DFT results

| compound | case | functional | remark | energy of the transition state with respect to a lone neutral passivated site and a free HF molecule [eV] |
|---|---|---|---|---|
| Si dangling bond back-bonded to three O atoms near the Si(001)/SiO2 interface, model 3 | 3.6 Å into the amorphous SiO2 from interface 2, total charge 0, reaction: Si-H + HF → Si-F + H2 | RPBE | one path at one site in one model; more than one step, with one saddle converged; not checked against measurements | 1.52 |